HSE06 predicts that LaCO$_{3}$F (#189) has a theoretical band gap of 6.9 eV.

HSE06 predicts that a (11-20)-oriented In$_{5}$Te$_{2}$Se$_{2}$S surface (#160) (8.3 Å film) has a theoretical band gap of 0.0 eV.